[HSE06] HfZrO4 (No. 2), Zr-site K, ordered phase of the alloy: nearest-neighbour K–O distance, charge state -3 = 2.32 Å, displacement of K from the lattice site in charge state -3 = 0.11 Å